formula	space group	case	theory	remark	result
amorphous La2Hf2O7	-	reaction La-O + HF → La-F + H-O of one molecule with one La-O bond, at one 2.28 Å bond picked for a low product, with the attacked La bonded to 7 O, and the leaving O to 3 La at angles of 91° and 147° to the bond	r²SCAN+rVV10	a learned potential made the glass; other bonds change too; the molecule falls apart with no barrier	zero-point vibrational energy correction to the reaction energy (isolated molecule and bare glass as reactants) 0.11 eV
post-reactive complex in the gas-phase reaction of PtF6 with PH3 to give Pt(PH2)F5 and HF	-	in the S = 1 spin state	ωB97X-D3(BJ)	-	distance between the Pt and F atoms whose bond is broken in the reaction 3.40 Å; Mayer bond order of the Pt–F bond broken in the reaction 0.03; distance between the H and P atoms whose bond is broken in the reaction 2.75 Å; Mayer bond order of the H–P bond broken in the reaction 0.00; Pt-P bond distance (bond that forms during the reaction) 2.31 Å; Mayer bond index of the Pt-P bond that the reaction creates 0.83
GeO2 with an amorphous structure	-	reaction Ge-O + CH3OH → Ge-OCH3 + H-O of one molecule with one Ge-O bond, local geometry of one site selected for a low transition state: Ge–O 1.77 Å, Ge–O–Ge 124°, 4 O nearest neighbours at the attacked Ge, 2 Ge at the leaving O	r²SCAN+rVV10	a learned potential made the glass	ZPE correction to the TS energy (relative to the gas-phase molecule and the empty glass) -0.05 eV; zero-point vibrational energy correction to the reaction energy (isolated molecule and bare glass as reactants) 0.05 eV
gaseous Si(NMe2)	-	name: (dimethylamido)silicon	G0W0@ωB97X-D3(BJ)//ωB97X-D3(BJ)	not checked against measurements	binding energy of occupied level 13, counted from the highest, with levels of like energy grouped 23.3 eV; binding energy of occupied level 14, counted from the highest, with levels of like energy grouped 28.2 eV
glassy Ga2O3	-	O atom (bonded to 3 Ga at 1.84 to 1.94 Å) (the 3rd highest in coupling of 3 such), no defects, quench #7	r²SCAN	such values missed their lab check; a learned potential made the glass	¹⁷O QCC (C_Q) 4.45 MHz; EFG asymmetry parameter η 0.52
Nb4N3	I4/mmm, tetragonal	Bi diffusion via vacancies, substitutional on the Nb site, paired with V_Nb	PBEsol on r²SCAN geometries	not checked against measurements; activation energies built on it missed their lab check	migration energy in the (001) plane 4.96 eV; upper-bound activation energy for migration in three dimensions 5.52 eV; highest saddle-point energy for solute jumps, relative to the most stable solute–vacancy pair 4.31 eV
sphalerite-type cadmium(II) telluride	-	Al at an interstitial site (Al_i), each chemical potential set to the energy per atom of the pure element	HSE	a lower state may be missing; the guest may have taken a host atom's site; not checked against measurements	formation energy at the VBM for charge state +1 1.16 eV
zircon-type ZrSiO4	-	H–La defect pair (H_i–La_Zr), charge +2, spin 1, about C1 symmetry, nucleus: O with 1 Si at 1.64 Å and 1 Zr at 2.09 Å, 6.8 Å from the atom with the most spin	HSE	the defect's images may have set the spin's place	site-projected net spin of p character (PAW sphere) 0.443 electrons
rocksalt magnesia	-	Mg-site Cu (CuMg), 1 × 10²⁰ cm⁻³ neutral defects, each with 1 unpaired spin	HSE06 (partly with r²SCAN force constants) + T-matrix and Boltzmann transport	the same calculation in r2SCAN missed its lab check; leaves out scattering by the defect's spin or reorientation; from a small supercell, whose images affect the defect strongly	phonon thermal conductivity at 300 K with the defect's mass mismatch but unchanged force constants 47.0 W m-1 K-1; phonon thermal conductivity at 300 K with defect-induced force-constant changes but no mass difference 48.1 W m-1 K-1
polar orthorhombic (Pca21) HfO2 with Mg on 3.12% of the cation sites and Ta on 6.25% of the cation sites	-	no applied stress, one SQS realization with cell contents Hf29Ta2MgO64	LDA	-	orientationally averaged static dielectric constant, clamped cell 21.5; static dielectric constant along the long a axis at fixed strain 19.4; static relative permittivity εr along the b axis at constant strain 23.9; polar-axis (c) static dielectric constant, strain-clamped 21.3
one adsorbed titanium atom at a step with a triangular microfacet (B type) on the (111) surface of copper	-	-	transition-state theory on RPBE with r²SCAN+rVV10's prefactor	the same calculation in r2SCAN+rVV10 missed its lab check on barriers; the prefactor is assumed, and may be tenfold off	per-path rate constant for interlayer exchange down the step at 25 °C 7.8e+10 s⁻¹
hexagonal 2H-MoSe2 (P63/mmc) with Se sites 2.08% occupied by Br (6.7×10²⁰ dopants/cm³)	-	layered crystal in bulk form, neutral dopant superlattice, r2SCAN+rVV10 cell parameters of the undoped host, SOC excluded	HSE06 on r²SCAN+rVV10 geometries	not checked against measurements; its carriers are neither clearly free nor bound	doping-induced conduction band edge shift ΔEc for the lowest split level (majority spin) -0.172 eV; majority-spin spectral weight of the lowest CBM sublevel 37 %; doping-induced shift of the second-lowest sublevel of the split conduction band edge (majority spin) -0.014 eV; spectral weight of the second-lowest CBM-derived level (majority spin) 52 %
SiH3(NiPr2) adsorbed on Ge(100)-(2×1), with one OH and one H on each dimer, and every OH on the same side of the row	-	coverage 0.78 per nm², reacted: split into SiC6H17NO (with OH from the surface, unbound) and H (on Ge), 1 Si-H bond opened	HSE06-D3//r²SCAN+rVV10	not checked against measurements; other products may be lower	reactive adsorption energy relative to the gas-phase molecule (negative = exothermic) -1.65 eV
amorphous In-Ga-Zn oxide (In:Ga:Zn = 2:3:1)	-	O atom (bonded to 2 In and 1 Ga; 2.81 Å from the defect) at an O vacancy holding one H (charge -1; as H on metal; the missing O was bonded to 2 In, 1 Ga and 1 Zn; nearest metals In at 2.1 Å, Zn at 2.1 Å, Ga at 2.3 Å, In at 2.9 Å and Ga at 3.4 Å)	r²SCAN	not checked against measurements; a learned potential made the glass; it may ionize in a larger cell; metals trap two of the electrons, and in HSE06 such forms are almost never as stable as charge +1; without the cell's charged background, about 0.2 eV higher per unit of positive charge; with the core hole its sign may differ	initial-state O 1s core-level binding energy shift relative to the O average in the defect-free film -0.05 eV; defect-induced initial-state shift in the O 1s binding energy of the same atom 0.09 eV
amorphous In-Ga-Zn oxide (In:Ga:Zn = 10:1:1)	-	O atom (bonded to 4 In at 2.14 to 2.29 Å), defect-free, quenched sample 5	r²SCAN	such values missed their lab check; a learned potential made the glass; the sign means little, as η is near 1	¹⁷O QCC (C_Q) -0.97 MHz; EFG asymmetry parameter η 0.95
the reaction Mo(NH2)I4* → MoI4* + NH2* on Mo/N-terminated β-Mo2N(001)	-	-	rev-vdW-DF2	this method missed its lab check; close to its periodic image, so may depend on the cell's size; only an estimate, as no saddle converged; a reactant or product has no intact minimum; further bonds break past the saddle	energy barrier for the surface reaction from the adsorbed initial state 0.72 eV
dimerized silicon (100)-(2×1) with one Si–H bond per dimer atom	-	reaction Si-H* + SiH2Me2 → Si-SiHMe2* + H2 (ligand exchange on a hydrogen-ended surface), slab area 1.18 nm² per cell	HSE06-D3(BJ)//r²SCAN+rVV10	its k-points omit Γ, so the gap may be too wide	calculated thin-slab Eg including surface states prior to reaction 2.12 eV; highest occupied orbital energy E_HOMO of the unreacted slab (vacuum level at zero) -5.50 eV; vacuum-referenced LUMO level of the slab prior to the reaction -3.38 eV; calculated E_gap (thin slab, incl. surface states, TS) 1.57 eV; calculated post-reaction bandgap of the thin slab with surface states included and any volatile product desorbed 2.12 eV; highest occupied level of the slab relative to the vacuum level after the reaction and removal of any gaseous product -5.21 eV
gaseous ZnClI	-	name: chloroiodozinc	binary-encounter-Bethe (BEB) theory on G0W0 levels//ωB97X-D3(BJ)	not checked against measurements	total electron ionization cross section at 12 eV 0.585 Å²; total electron ionization cross section at 15 eV 2.53 Å²; total electron ionization cross section at 20 eV 5.25 Å²; total electron ionization cross section at 30 eV 8.69 Å²; total electron ionization cross section at 50 eV 11.1 Å²; total electron ionization cross section at 70 eV 11.3 Å²
W2C (tungsten semicarbide)	P-31m, trigonal	W-site K (KW), Δμi ≤ 0 and vacancy E_f ≥ 0 as the only bounds on the rich limits, no limits from other compounds	RPBE on r²SCAN geometries	not checked against measurements	K impurity formation energy in the W-rich limit, referenced to bulk K 5.53 eV; K impurity formation energy in the C-rich limit, referenced to bulk K 5.48 eV
Mo((CH3)3CN)2(N(CH3)2)2 adsorbed on Mo(321) precovered with 5.4 Si per nm²	-	cell cross-section 1.67 nm^2	RPBE//rev-vdW-DF2	the same calculation in rev-vdW-DF2 missed its lab check on clean surfaces	adsorption energy (negative values indicate binding) 1.16 eV
V_O–H complex near the a-HfO2/a-SiO2 interface	-	2.0 Å from interface 1 on the amorphous HfO2 side	r²SCAN	one site in one model; the defect moves or rebonds away from this site; a lower structure may be missing; not checked against measurements	passivation reaction energy referenced to H2 molecules, with the Fermi level at mid-gap of amorphous HfO2 (negative = exothermic) -0.21 eV
pristine tungsten (110) substrate	-	C atom (bonded to H and 2 C, and to 2 W of the surface) of intact adsorbed RuCp2, adsorbate coverage of 0.88 per nm²	PBEsol ΔSCF on r²SCAN+rVV10 geometries	not checked against measurements; partly dissociated, with a bond stretched by over 18%	C 1s core-level shift relative to C bonded to H, 2 C and Ru in gas-phase RuCp2 (adsorbate-free surface's work function added) -0.72 eV
bare AlN(10-10)	-	F atom (in C4F3; bonded to C; F-C 1.30 Å) of reacted hexafluorobutadiene (split into 3 × F (on Al) and C4F3 (on Al and N)), coverage 1.08 per nm²	PBEsol ΔSCF on r²SCAN+rVV10 geometries	not checked against measurements; other products may be lower	F 1s core-level shift vs. gas-phase C4F6 (F bonded to C, F–C bond length 1.31 Å) -2.78 eV
diamond (carbon)	-	Mg–Ge defect pair (MgC–GeC), charge -1, spin 1/2, about Cs symmetry, nucleus: C with 4 C at 1.55 to 1.58 Å, 2.56 Å from the atom with the most spin, mean of 2 alike	HSE	-	carbon-13 contact hyperfine coupling 18.9 MHz; axial component b of the carbon-13 hyperfine tensor (A∥ = a + 2b) 1.41 MHz; atomic spin population (Voronoi partitioning) 0.012 electrons; s-orbital spin population in the atom's PAW sphere 0.003 electrons; site-projected net spin of p character (PAW sphere) 0.006 electrons